Calculated properties

Crystal & Space group & Theory & Remark & Result \\
\hline
Fe$_{5}$Si$_{3}$O$_{12}$ & Cc & r2SCAN+U and HSE06 & signs depend on the cell's orientation & piezoelectric polarisation per unit strain, e$_{31}$ -0.03 C/m²; piezoelectric polarisation per unit strain, e$_{32}$ 0.07 C/m²; piezoelectric polarisation per unit strain, e$_{33}$ -0.03 C/m²; piezoelectric polarisation per unit strain, e$_{35}$ 0.05 C/m² \\
GaAl$_{3}$N$_{4}$ & Pm & DFT-r2SCAN & - & percent change in lattice parameter a per 1% change in volume 0.35; relative change in lattice constant b (%) for a volume expansion of 1% 0.33; percentage lattice strain Δc/c at 1% volume dilatation 0.32 \\